{"formula": "HoAg2Al", "sg": "Fm-3m", "xc": "PBEsol, quasi-harmonic to first order", "mean linear thermal expansivity at room temperature calculated with the PBEsol functional [ppm/°C]": 17.5, "PBEsol mean coefficient of linear thermal expansion (CLTE) between 300 and 1000 K [ppm/°C]": 18.0, "GGA-PBEsol mean Grüneisen coefficient at room temperature": 2.37, "PBEsol thermal pressure coefficient at room temperature [MPa/K]": 5.08}
{"formula": "molybdenum manganese boride (MoMnB2)", "sg": "Amm2", "xc": "PBEsol, quasi-harmonic to first order", "mean linear thermal expansivity at room temperature calculated with the PBEsol functional [ppm/°C]": 5.1, "PBEsol mean coefficient of linear thermal expansion (CLTE) between 300 and 1000 K [ppm/°C]": 6.4, "GGA-PBEsol mean Grüneisen coefficient at room temperature": 1.33, "PBEsol thermal pressure coefficient at room temperature [MPa/K]": 4.33}
{"formula": "Zr2CN", "sg": "R-3m", "xc": "PBEsol, quasi-harmonic to first order", "mean linear thermal expansivity at room temperature calculated with the PBEsol functional [ppm/°C]": 6.0, "PBEsol mean coefficient of linear thermal expansion (CLTE) between 300 and 1000 K [ppm/°C]": 7.1, "GGA-PBEsol mean Grüneisen coefficient at room temperature": 1.70}
{"formula": "gadolinium rhodium boride (GdRh3B2)", "sg": "P6/mmm", "xc": "PBEsol, quasi-harmonic to first order", "mean linear thermal expansivity at room temperature calculated with the PBEsol functional [ppm/°C]": 9.6, "PBEsol mean coefficient of linear thermal expansion (CLTE) between 300 and 1000 K [ppm/°C]": 10.6, "GGA-PBEsol mean Grüneisen coefficient at room temperature": 2.28, "PBEsol thermal pressure coefficient at room temperature [MPa/K]": 6.36}